Q: What does rev-vdW-DF2 give for the saddle-point geometry for F migrating into the stepped Rh(211) surface (1.4 F atoms per nm², between the lowest-energy site up to 2.15 Å below the surface and the lowest-energy site 2.15–4.3 Å below it) (remark: the saddle leads to a state with a displaced host atom)?
A: The vibrational frequency of F in the fixed host (lower of two modes across the path) is 318 cm⁻¹ and the vibrational frequency of F in the fixed host (higher of two modes across the path) is 407 cm⁻¹.

Q: What does rev-vdW-DF2 give for the surface-bound F atom on the Si-terminated NiSi2(111) slab (9.8 F/nm² adlayer (5 per cell), weakest-bound atom in its most stable position, in the presence of the other adatoms) (remark: metastable, as a structure with another adatom moved lies lower)?
A: The vibrational frequency of F in the fixed host (lowest of three modes) is 20 cm⁻¹, the vibrational frequency of F in the fixed host (middle of three modes) is 94 cm⁻¹ and the vibrational frequency of F in the fixed host (highest of three modes) is 639 cm⁻¹.

Q: What does rev-vdW-DF2 give for subsurface F_i beneath Al/Ir-terminated IrAl(110) (weakest-bound of 3 F_ads per cell (5.9 nm⁻²) taken to its lowest-energy F_sub site ≤ 2.15 Å deep, the rest remaining F_ads) (remark: a whole plane shifted sideways, so it may depend on the slab's size)?
A: The vibrational frequency of F in the fixed host (lowest of three modes) is 317 cm⁻¹, the vibrational frequency of F in the fixed host (middle of three modes) is 350 cm⁻¹ and the vibrational frequency of F in the fixed host (highest of three modes) is 392 cm⁻¹.